TASK predicts that the F-decorated V_O near the interface between the (001) face of monoclinic HfO2 and amorphous SiO2 (2.0 Å into the amorphous SiO2 from interface 1) (remark: one site in one model; shallow levels aren't counted) has a most stable charge state for EF at the valence band maximum of monoclinic HfO2 of 1 e and a stable charge state for a Fermi level at the conduction band bottom of monoclinic HfO2 of -1 e.